Computed values

PBEsol run on hcp copper finished: DOS near E_F (about ±0.2 eV) = 0.321 states/eV per atom, average Fermi velocity = 10.00 10⁵ m/s, arithmetic mean of the Voigt and Reuss shear moduli = 57.60 GPa, polycrystalline Young's modulus (Hill) = 154.7 GPa, elastic stiffness coefficient c12 = 141.8 GPa, elastic stiffness coefficient c13 = 101.8 GPa [experiment: Cu (Fm-3m): shear modulus = 46.4 GPa (polycrystal, 293 K, annealed electrolytic copper); Cu (fcc, Fm-3m): Young's modulus = 123 GPa]
r2SCAN run on GaAlN2 (R3m) finished: length of lattice vector a = 3.137 Å, c-axis length = 15.37 Å, ρ_calc = 4.742 g/cm^3, mean distance to the closest neighbouring atom = 1.902 Å, shortest bond length from N to its first coordination sphere = 1.883 Å, maximum first-shell bond length around nitrogen = 1.961 Å